Simulation summary

r2SCAN+rVV10//rev-vdW-DF2 run on dissociation of adsorbed Ti(CH₃CH(CH₃)O)3 into adsorbed Ti(CH₃CH(CH₃)O)2 and CH₃CH(CH₃)O on Al-terminated Al₃Ti(110) (remark: the same calculation in rev-vdW-DF2 missed its lab check; may include the slab's own magnetism) finished: activation barrier from the adsorbed reactant = 0.92 eV
HSE06 run on alpha-As2Te3 in C2/m, Sn on As's site, on the 4i site with 6 Te neighbours at a mean 2.87 Å, with the pure elements as reservoirs (remark: not checked against measurements) finished: formation energy with Fermi level in mid gap = -0.25 eV, most stable charge with Fermi level in mid gap = 1 e, formation energy with Fermi level at valence band top (charge +1) = -0.64 eV, formation energy with Fermi level at valence band top (charge 0) = -0.20 eV, formation energy with Fermi level at valence band top (charge -1) = 0.28 eV
r²SCAN run on Os2Al3-type Ru2Al3(110) with one adsorbed F atom per cell, 155 Å² surface cell (remark: not checked against measurements) finished: fraction of reflected electrons that keep their in-plane wavevector = 0.81, fraction of electrons reflected into another band = 0.43
r2SCAN on r2SCAN+rVV10 geometries run on adsorbate-free Cu(111), intact adsorbed AlMe3, 1.14 nm⁻² coverage finished: work function with the adsorbate = 4.50 eV
detailed balance with unit sticking on optB88-vdW//rev-vdW-DF2 run on CH₃Cl on the Si-terminated IrSi(011) surface (axes b < a < c) (remark: the same calculation in rev-vdW-DF2 missed its lab check on binding energies) finished: log10 of the desorption rate constant in s⁻¹ (200 °C) = 10.2, log10 of the desorption rate constant in s⁻¹ (300 °C) = 10.9, log10 of the desorption rate constant in s⁻¹ (400 °C) = 11.4
B2GP-PLYP-D3(BJ)//ωB97X-D3(BJ) run on Sn(SiH₃)⁻ formation by electron attachment to gas-phase SnH(SiH₃) with loss of a neutral hydrogen atom (remark: not checked against measurements) finished: thermochemical threshold energy at 0 K = 0.99 eV
transition-state theory on r2SCAN+rVV10 run on pristine TiN(100), reaction RuO4 → RuO4* (between the inhibitors) at a full inhibitor layer of acetylacetone (enol) (bound by Hacac → C5H7O2* + ½ H2; 3.4 per nm²), at a gas pressure of 10 Pa, in a 1.78 nm² simulation cell (remark: not checked against measurements; each molecule is taken to wait as the bound ion; from a constrained structure, not a true saddle; the top may be a constrained point on the way into the layer; with estimated vibrations) finished: log10 of the reaction probability per collision (250 °C) = 0.0
rev-vdW-DF2//r2SCAN+rVV10 run on bare (001) face of tetragonal-phase SrTiO₃, terminated by a SrO plane, etch step *OH + *OH → *O + H2O(g) (H2O forming from OH and a neighbouring OH; once the site has reacted with 2 HF), 1.21 nm^2 surface supercell (remark: not checked against measurements; other bonds change too; the initial surface may have a lower form) finished: reaction energy (to the separated products, at the best site found) = 1.69 eV
rev-vdW-DF2//r2SCAN+rVV10 run on a-HfO₂ surface, F surface density 6.7 nm⁻², reaction Hf* + 4 F* → Hf vacancy + HfF4(g) at a top Hf atom (originally bonded to 5 F and 1 O), 1.19 nm^2 surface supercell (remark: not checked against measurements; one patch of a glass that a learned potential made; the surface is metastable, as it has a lower form) finished: desorption energy of the etch product = 3.40 eV
r²SCAN run on Si dangling bond back-bonded to three Si atoms near the Al₂O₃/Si(001) interface, 0.5 Å into the Si from interface 2, the lower (001) face of Si against Al2O3, total charge 0, reaction: Si• + H2 → Si-H + H (remark: one path at one site in one model; the released atom ends up bonded, not free; the same calculation in HSE06 missed its lab check) finished: forward barrier = 0.98 eV, reverse barrier = 0.94 eV, reaction energy (final less initial state) = 0.04 eV
r2SCAN+rVV10 run on Ir_5 cluster on the clean TaC(100) surface, most stable three-dimensional or standing geometry finished: shortest Ir-Ir distance within the cluster = 2.59 Å, shortest distance to a surface C atom = 1.92 Å, net Bader charge on the cluster = -1.94 e, net Hirshfeld spin moment on the cluster = 0.0 μB, adhesion energy against the free cluster frozen in this shape (positive if bound) = 16.93 eV
r²SCAN run on amorphous Ga2O3, Ga atom (bonded to 4 O; 2.25 Å from the defect) at interstitial H (charge -1; as H on metal; nearest metals Ga at 1.5 Å, Ga at 2.3 Å, Ga at 3.0 Å, Ga at 3.4 Å and Ga at 3.5 Å) (remark: not checked against measurements; a learned potential made the glass; usually not the lowest form at this charge; includes a lasting rearrangement of the glass; without the cell's charged background, about 0.2 eV higher per unit of positive charge; with the core hole its sign may differ) finished: initial-state Ga 1s binding-energy shift (relative to its element's mean in the defect-free film) = 0.19 eV, initial-state Ga 1s binding-energy shift (relative to the same atom without the defect) = -0.16 eV